{"compound": "the aqueous equilibrium [Ba(C2H3O2)(H2O)8]⁺ ⇌ [Ba(C2H3O2)(OH)(H2O)4] + 3 H2O + H⁺", "system": "ligand, in any protonation state: acetate", "method": "ωB97M-V/C-PCM//B3LYP-D4 with no outer waters and a literature proton hydration energy", "remark": "the same calculation in ωB97M-V/SMD missed its lab check", "pKa at 25 °C": 17.8}
{"compound": "solution equilibrium [Bi(C6H5N3)(H2O)8]^3+ <=> [Bi(C6H5N3)(OH)(H2O)6]^2+ + H2O + H^+ (water as solvent)", "system": "ligand, in any protonation state: benzotriazole", "method": "ωB97M-V/SMD//B3LYP-D4 with no outer waters and a literature proton hydration energy", "remark": "this method missed its lab check; the method's mean absolute error on like measurements is 4.1 log units", "pKa at 25 °C": -0.6, "standard Gibbs energy of reaction at 25 °C [kJ/mol]": -3.4}
{"compound": "aqueous ionization of [Co(C4H4O6)(H2O)4]⁺ to [Co(C4H3O6)(H2O)3] and H⁺ accompanied by H2O loss", "system": "ligand, in any protonation state: L-tartrate", "method": "ωB97M-V/SMD//B3LYP-D4 with 12 explicit outer waters", "remark": "this method missed its lab check; the method's mean absolute error on like measurements is 1.6 log units", "pKa at 25 °C": 2.2, "standard Gibbs energy of reaction at 25 °C [kJ/mol]": 12.6}
{"compound": "the aqueous equilibrium [Hg(NO3)(H2O)5]⁺ ⇌ [Hg(NO3)(OH)(H2O)3] + H2O + H⁺", "system": "ligand, in any protonation state: nitrate", "method": "r2SCAN-D4/SMD//B3LYP-D4 with 12 explicit outer waters", "remark": "the same calculation in ωB97M-V/SMD missed its lab check; the method's mean absolute error on like measurements is 2.6 log units", "pKa at 25 °C": 4.1}